First-principles data

[r2SCAN] Sc₅SiSe₄ (I4/m, #87): density of states within about 0.4 eV of the Fermi level = 0.465 states/eV per atom, shear modulus (Hill average) = 52.35 GPa, Young's modulus (Hill average) = 129.8 GPa, elastic constant C11 = 164.8 GPa, elastic constant C12 = 47.33 GPa, elastic constant C13 = 30.06 GPa